Crystal & Symmetry & System & Method & Result \\
\hline
InTe (indium monotelluride) & C2/m, No. 12 & +0.75% isotropic strain within the (001) plane & PBE+D3(BJ) & longest Te–X distance (X = first-shell neighbor) 2.942 Å; strain perpendicular to the (001) plane -1.432 % \\
TiAl2 & Cmmm & +2% uniaxial strain along [010], other dimensions held & PBE & density of electronic states g(E) within roughly 0.2 eV on either side of the Fermi level 0.459 states/eV per atom; strain energy 3.976 meV per atom; tension-positive uniaxial stress 3.933 GPa \\
TiSi2O6 & C222 & - & optB88-vdW & formation energy from the elements -2.9 eV per atom \\
PbZnS2 & R3m, No. 160 & - & PET-OMat-S (machine-learned potential) & C11 63.93 GPa; C12 29.84 GPa; C13 19.37 GPa; C33 46.02 GPa; C44 -12.15 GPa \\